DFT results

- NbP0.267As0.733 [I41md, #109], disordered solid solution: r2SCAN meta-GGA alloy formation energy relative to the end members 7.0 meV/atom, interaction parameter Ω 0.071 eV per shared site, density 7.56 g/cm^3, relative volume deviation from Vegard's law 0.0 %